Compound & Space group & Functional & Result \\
\hline
thorium tungsten boride ThWB$_2$ & Pnma, No. 62 & r²SCAN, from the Fermi surface & directionally averaged Drude plasma energy 1.77 eV \\
BeBrCl & C2/m & r²SCAN+rVV10 & wavenumber of the softest optical phonon 62 cm-1; maximum zone-center phonon frequency with LO-TO splitting 648 cm-1; combined spectral width of the hyperbolic regions 167 cm-1; frequency of the softest polar mode 464 cm-1 \\